Q: What does PBEsol+D3(BJ) give for InSeS in P21/c?
A: The V/N is 24 Å3/atom.

Task: estimate the MACE-MPA-0 (machine-learned potential) result for CuCd₂As₂O₈ in P-1.
Answer: V/N 15 Å3/atom